First-principles data

- Ag2BeGeS4 (space group I-4): HSE total magnetic moment per atom 0.00 μB/atom
- Ni₅(TeO₃)₄Br₂ (space group C2/c): r2SCAN+U+rVV10 formation enthalpy -1.14 eV/atom